Computed values

compound, symmetry, case, functional, remark, distance between the Ti-N neighbours that the load stretches most (at 6% biaxial strain) [Å], distance between the Ti-N neighbours that the load stretches most (at 8% biaxial strain) [Å], distance between the Ti-N neighbours that the load stretches most (at 10% biaxial strain) [Å], distance between the Ti-N neighbours that the load stretches most (at 12% biaxial strain) [Å], distance between the Ti-N neighbours that the load stretches most (at 14% biaxial strain) [Å], distance between the Ti-N neighbours that the load stretches most (at 16% biaxial strain) [Å]
titanium nitride (TiN), #225, "under equibiaxial tensile strain in the (100) plane, relaxed along the normal", r²SCAN, past the first instability in r2SCAN, 2.243, 2.285, 2.327, 2.370, 2.412, 2.454